First-principles data

FeSe (space group P4/nmm, tetragonal), 2D slab, N = 4 layers | DFT (LDA) (remark: doubtful) | D(E) averaged from about 0.2 eV below to about 0.2 eV above E_F 0.742 states/eV per atom
HfTiS2Se2 (space group P2/m, monoclinic), 2D slab, N = 3 layers | WC | D(E) averaged from about 0.2 eV below to about 0.2 eV above E_F 0.115 states/eV per atom
Ti2ZnSi (space group Pmmm, orthorhombic) | DFT-PBEsol | D(E) averaged from about 0.2 eV below to about 0.2 eV above E_F 0.761 states/eV per atom | average Fermi velocity 3.054 10⁵ m/s
InBi (space group P4/nmm, tetragonal), (100) facet, thickness t = 9.9 Å | WC | D(E) averaged from about 0.2 eV below to about 0.2 eV above E_F 0.413 states/eV per atom